Simulation summary

| compound | symmetry | theory | result |
|---|---|---|---|
| Sr₃Ag₄Sn₂ | C2/m | DFT (r2SCAN) | silver 4d occupation number per atom 9.9; Ag 4d-band center vs. EF (occupied states) -4.79 eV; tin 5s occupation number per atom 1.7; Sn 5s-band center vs. EF (occupied states) -7.13 eV; tin 5p occupation number per atom 3.7; Sn 5p-band center vs. EF (occupied states) -1.79 eV |
| CaCo4Zn8 | I4/mmm | DFT (r2SCAN) | cobalt 3d occupation number per atom 8.0; Co 3d-band center vs. EF (occupied states) -2.18 eV; zinc 3d occupation number per atom 10; Zn 3d-band center vs. EF (occupied states) -7.51 eV |
| KLiBaZnF₆ | F4̄3m | DFT (r2SCAN) | potassium 3p occupation number per atom 6.0; centre of gravity of the occupied K 3p states with respect to the top of the valence band -10.36 eV; barium 5p occupation number per atom 5.9; centre of gravity of the occupied Ba 5p states with respect to the top of the valence band -9.61 eV; zinc 3d occupation number per atom 10; centre of gravity of the occupied Zn 3d states with respect to the top of the valence band -2.79 eV |
| Mg₆ZnIn₁₂ | R3̄ | DFT (r2SCAN) | zinc 3d occupation number per atom 10; Zn 3d-band center vs. EF (occupied states) -7.69 eV; indium 5s occupation number per atom 1.4; In 5s-band center vs. EF (occupied states) -4.98 eV; indium 5p occupation number per atom 2.2; In 5p-band center vs. EF (occupied states) -3.21 eV |